Task: estimate the r²SCAN+rVV10 result for P4/mmm BaNb7O9(001) on Fm-3m NaBr(100) (remark: this method failed a lab check: work of separation).
Answer: work of interfacial separation 0.965 J/m²

Task: estimate the r²SCAN+rVV10 result for monoclinic ScTaO4(110) on top of orthorhombic Y3TaO7(100).
Answer: work of interfacial separation 1.78 J/m², d_min (film–substrate) 1.92 Å and interfacial dipole 1.35 eV

Task: estimate the r²SCAN+rVV10 result for Fm-3m Ag(111) on P42/mnm TiO2(100) (remark: this method failed a lab check: work of separation).
Answer: work of interfacial separation 0.582 J/m²

Q: What does r²SCAN+rVV10 give for benitoite-type BaTiSi3O9(0001) on top of hexagonal MoS2(0001)?
A: The work of interfacial separation is 0.334 J/m², the d_min (film–substrate) is 3.04 Å and the interfacial dipole is 0.178 eV.

Task: estimate the r²SCAN+rVV10 result for cubic KMgF3(110) on top of tetragonal Ga2AsP(100) [zincblende (110)], lattice match 2.
Answer: work of interfacial separation 0.854 J/m², d_min (film–substrate) 2.05 Å and interfacial dipole -1.45 eV

Task: estimate the r²SCAN+rVV10 result for P63/mmc WSe2(0001) on R-3m AgScO2(0001).
Answer: work of interfacial separation 0.922 J/m², d_min (film–substrate) 2.47 Å and interfacial dipole 0.0858 eV

Task: estimate the r²SCAN+rVV10 result for LiF(001) covered by Ti(0001) (remark: this method failed a lab check: a work of adhesion's change between two substrates).
Answer: work of separation (WoS) 0.470 J/m², Wad (capped at 2γ_metal) 0.475 J/m² and equilibrium contact angle 143 deg

Q: What does r²SCAN+rVV10 give for cubic CdS(110) on top of hexagonal YCuO2(11-22), lattice match 2?
A: The work of interfacial separation is 0.925 J/m², the d_min (film–substrate) is 2.14 Å and the interfacial dipole is 0.619 eV.